First-principles data

Pb₂ZrTiO₆(100) [perovskite (110)]/AlP(100); r²SCAN+rVV10; ideal work of separation 2.53 J/m^2; shortest interfacial contact distance 1.74 Å; interface dipole barrier -1.92 eV
Sb₂Se₃(100)/hexagonal Si₃N₄(101̄0) heterointerface; r²SCAN+rVV10 with HSE06 band edges; Ev(film) - Ev(substrate) 0.879 eV; Ec(film) - Ec(substrate) -3.57 eV
HfS₃(001)/Na₄OI₂(001); r²SCAN+rVV10; ideal work of separation 0.210 J/m^2; shortest interfacial contact distance 3.42 Å; interface dipole barrier 0.167 eV
NpLiSb₂(102) surface (space group P4/nmm); r2SCAN; vacuum work function 3.84 eV
LaP(100)/cubic GeTe(100), coincidence cell 2; r²SCAN+rVV10; ideal work of separation 0.753 J/m^2; shortest interfacial contact distance 2.46 Å; interface dipole barrier -0.961 eV
AlInAs₂(100) [zincblende (110)]/Ge(100) heterointerface, coincidence cell 3; r²SCAN+rVV10 with HSE06 band edges; Ev(film) - Ev(substrate) -0.659 eV; Ec(film) - Ec(substrate) 0.0684 eV
NiAl(110)/GdNbO₄(110), coincidence cell 3; r²SCAN+rVV10; shortest interfacial contact distance 1.86 Å; interface dipole barrier 2.31 eV
PtTe/1L-WS₂; r²SCAN+rVV10; work of adhesion W_adh for rigid separation 0.326 J/m^2; vertical separation dz at the interface 3.41 Å; contact work function 4.78 eV; vacuum level shift on adding the 2D layer 0.0707 eV